Task: estimate the PBEsol result for Pd2AuIn (space group P4/mmm).
Answer: energy of formation -0.46 eV/atom

Task: estimate the PBEsol result for orthorhombic silver gold oxide (AgAuO2) (space group Cmcm, #63) (remark: doubtful).
Answer: energy of formation 0.09 eV/atom

Task: estimate the PBEsol result for orthorhombic Ca-Fe-Sn compound CaFeSn2 (space group Cmcm, #63).
Answer: energy of formation -0.22 eV/atom

Q: What does r²SCAN give for orthorhombic vanadium selenide (V2Se5) (space group Pmmn, #59) (remark: doubtful: it includes the strain energy of another functional's geometry)?
A: The energy of formation is -0.44 eV/atom.

Q: What does MACE-MPA-0 (machine-learned potential) give for tetragonal Nb-Rh compound Nb8Rh (space group I4/mmm, #139)?
A: The energy of formation is -0.14 eV/atom.

Task: estimate the r²SCAN+rVV10 result for orthorhombic TeO2Cl2 (space group Fdd2, #43) (remark: doubtful: it includes the strain energy of another functional's geometry).
Answer: energy of formation -0.48 eV/atom

Q: What does PBEsol give for tetragonal molybdenum nitride (Mo4N3) (space group I4/mmm, #139)?
A: The energy of formation is -0.36 eV/atom.

Task: estimate the r²SCAN result for hexagonal Ta-Ni compound Ta4Ni3 (space group P6/mmm, #191).
Answer: energy of formation -0.21 eV/atom

Q: What does PBEsol give for CeAu4ZnGa (space group P42/mmc)?
A: The energy of formation is -0.47 eV/atom.

Task: estimate the PBEsol result for monoclinic sodium bismuth zirconium oxide (NaBiZr2O6) (space group C2/m, #12).
Answer: energy of formation -2.52 eV/atom

Q: What does SevenNet-l3i5 (machine-learned potential) give for rhombohedral Ag-Cu-Al compound AgCu3Al3 (space group R3m, #160)?
A: The energy of formation is -0.09 eV/atom.

Task: estimate the HSE06 result for tetragonal calcium vanadium manganese phosphide (CaVMnP2) (space group I-4m2, #119) (remark: doubtful: it includes the strain energy of another functional's geometry).
Answer: energy of formation -0.83 eV/atom

Task: estimate the SevenNet-0 (machine-learned potential) result for tetragonal calcium indium gallium nitride (Ca2InGaN2) (space group P4mm, #99).
Answer: energy of formation -0.61 eV/atom

Task: estimate the SG4 result for orthorhombic Ba-Cu-Au-Zn compound Ba8Cu3Au3Zn2 (space group Fmm2, #42) (Fmm2 order with 100% unlike pairs) (remark: doubtful: it includes the strain energy of another functional's geometry).
Answer: energy of formation -0.24 eV/atom

Task: estimate the rVV10 result for cubic V-Mn-Fe-Ga compound VMnFeGa (space group F-43m, #216).
Answer: energy of formation -0.22 eV/atom

Task: estimate the SevenNet-0 (machine-learned potential) result for hexagonal gold rhodium selenide (AuRhSe2) (space group P63/mmc, #194).
Answer: energy of formation -0.28 eV/atom